Simulation summary

crystal  symmetry  case  method  remark  result
Ni2Pd  I4/mmm  interstitial C  r2SCAN  -  binding energy of a single interstitial C atom -0.88 eV; change in cell volume induced by one extra carbon atom 6.8 Å³; net spin moment change of the simulation cell after inserting one carbon atom -2.39 μ_B
zeta-Ti4N3  -  C_i center  r2SCAN  with one N atom pushed out of its site, with the framework broken  binding energy of a single interstitial C atom 1.42 eV
MgHg2Te3  Cc  C_i center  r²SCAN+rVV10  -  binding energy of a single interstitial C atom -4.90 eV; change in cell volume induced by one extra carbon atom 12.0 Å³; net spin moment change of the simulation cell after inserting one carbon atom 2 μ_B
Hf3GaC  Cmcm  C_i center  r2SCAN  -  binding energy of a single interstitial C atom -0.19 eV; change in cell volume induced by one extra carbon atom 6.3 Å³; net spin moment change of the simulation cell after inserting one carbon atom 0.00 μ_B
CoGa2Al6  P-62m  C_i center  r2SCAN  -  binding energy of a single interstitial C atom -1.32 eV; change in cell volume induced by one extra carbon atom 5.1 Å³; net spin moment change of the simulation cell after inserting one carbon atom 0.00 μ_B
CaGd4O7  P-1  C_i center  r2SCAN  with one O atom pushed out of its site  binding energy of a single interstitial C atom -4.27 eV; change in cell volume induced by one extra carbon atom 6.9 Å³
Ti4AlC3  P63/mmc  interstitial C  r2SCAN  -  binding energy of a single interstitial C atom -0.80 eV; change in cell volume induced by one extra carbon atom 2.1 Å³; net spin moment change of the simulation cell after inserting one carbon atom 0.00 μ_B